crystal	system	theory	remark	energy per unit area for upward polarization relative to downward [J/m2]
a shorted capacitor of polar (Pca21) Hf0.5Zr0.5O2 (001) between Si-ended CoSi2(001) electrodes	8 cation planes thick, ordered alloy, fluorite-type CoSi2 strained to fit the film, abrupt single-domain model, polarization counted from cubic fluorite, with 1/2 O added and 1/2 H added for each outermost cation at its top interface	PBEsol on r2SCAN+rVV10 geometries	not checked against measurements; the electrode is strained by up to 5.1%; an electrode reconstructed	0.33
shorted wurtzite-Al$_{0.67}$Sc$_{0.33}$N (0001) capacitor with Mo(110) as the lower and W(110) as the upper electrode	8 cation planes thick, ordered alloy with zigzag chains of the rarer cation, bcc Mo and bcc W strained to fit the film, abrupt single-domain model	PBEsol with a finer k-mesh on r2SCAN+rVV10 geometries	not checked against measurements	-0.14
shorted capacitor of wurtzite Al0.67Sc0.33N (0001) on Pt(111) and under Nb-ended NbN(111)	8 cation planes thick, ordered alloy with zigzag chains of the rarer cation, fcc Pt and rock-salt NbN strained to fit the film, abrupt single-domain model	PBEsol with a finer k-mesh on r2SCAN+rVV10 geometries	not checked against measurements; the top electrode is strained by up to 5.0%	2.31